Q: What does DSH give for orthorhombic LaTaO4?
A: The computed max. energy gap near EF is 6.161 eV and the computed electronic gap between occupied and empty levels is 6.161 eV.

Task: estimate the PET-OMat-S (machine-learned potential) result for Co3NiS8 [C2/m, monoclinic] (remark: doubtful: it includes the strain energy of another functional's geometry).
Answer: E_form -0.29 eV/atom

Task: estimate the vdW-DF3-opt1 result for the neutral point defect V_Nb in ordered Ta0.5Nb0.5CuAl [Amm2, orthorhombic] (36-atom cell) (remark: doubtful: the average over energy may be far from the value at the Fermi level itself, and can even change the other way).
Answer: DOS within ~0.4 eV of EF 0.604 states/eV per atom

Q: What does r2SCAN meta-GGA give for the neutral point defect V_Sn in Sc5Sn3 [P63/mcm, hexagonal] (32-atom cell)?
A: The average outward displacement of the defect's nearest neighbors is -0.008 Å and the largest host-atom relaxation distance is 0.108 Å.

Task: estimate the DFT (PBEsol) result for the point defect Zn_In (4-fold site) in In3O4 [I41/amd, tetragonal] (1 in 12).
Answer: substitution energy E_sub -0.65 eV

Task: estimate the BEEF-vdW result for Fr2Ni3S4 [Fmmm].
Answer: computed max. energy gap near EF 0.903 eV and computed electronic gap between occupied and empty levels 0.903 eV

Task: estimate the HSE06 hybrid DFT result for the point defect Zn_Ge (site 2 of 3) in Y2AgNi3Ge4 [C222, orthorhombic] (1 in 12) (remark: doubtful: it includes the strain energy of another functional's geometry).
Answer: substitution energy E_sub 0.45 eV

Q: What does DFT-LDA give for the (010) face of ScNiGe [Pnma, orthorhombic] (4.0 Å film) (remark: doubtful)?
A: The work function is 4.02 eV.

Task: estimate the r²SCAN+rVV10 result for Ti2NbB4 [Immm, orthorhombic].
Answer: DOS within ~0.4 eV of EF 0.284 states/eV per atom

Task: estimate the HSE06 hybrid DFT result for the (10-10) face of CsIBr2 [R-3m, rhombohedral] (3.7 Å film) (remark: doubtful: a label or description may not fit the structure that was computed).
Answer: computed Eg 3.69 eV

Q: What does DFT (PBEsol) give for the (010) face of ordered In0.2Ga0.8As0.8Sb0.2 [Cm, monoclinic] (8.2 Å film)?
A: The specific surface energy is 0.59 J m⁻².

Q: What does r²SCAN+rVV10+SOC give for a neutral Te-on-Se antisite in Pb2SeTe [Pmmn] (32-atom cell, from the pure elements) (remark: doubtful: it includes the strain energy of another functional's geometry)?
A: The formation energy is 0.30 eV.